wurtzite zinc(II) oxide, Mg-Ag pair (Mg_Zn–Ag_Zn), charge 0, spin 1/2, about C1 symmetry by HSE -> spin population summed over all Ag atoms 0.45 electrons, spin population summed over all Mg atoms 0.00 electrons, spin population summed over all O atoms 0.54 electrons, spin population summed over all Zn atoms 0.01 electrons
wurtzite aluminium nitride, Ag replacing Al (Ag_Al), charge -1, spin 1/2, about C3v symmetry by HSE -> spin population summed over all Ag atoms 0.32 electrons, spin population summed over all Al atoms 0.01 electrons, spin population summed over all N atoms 0.67 electrons
hafnium zirconate (space group Pc), Ag replacing Hf (Ag_Hf), polar orthorhombic phase, Hf and Zr in alternate (001) planes, charge -2, spin 1/2, about C1 symmetry by DD-PBE0 on HSE06 geometries -> spin population summed over all Ag atoms 0.52 electrons, spin population summed over all Hf atoms 0.01 electrons, spin population summed over all O atoms 0.47 electrons, spin population summed over all Zr atoms 0.00 electrons